First-principles data

Task: estimate the GAM result for Ba1 La2 O6 Ru1 [R-3].
Answer: maximum local spin moment 1.564 μB

Q: What does HSE06 hybrid DFT give for UV2O6 [P-31m]?
A: The maximum local spin moment is 1.161 μB.

Task: estimate the r2SCAN meta-GGA result for the LiNbO3-type LiUO<sub>3</sub>(11-20) surface (5.4 Å film).
Answer: maximum local spin moment 1.094 μB

Q: What does GGA-PBEsol give for a (10-11)-oriented film of O2 Zr3 (about 12 Å thick, with Ti for the outermost Zr)?
A: The maximum local spin moment is 0.237 μB.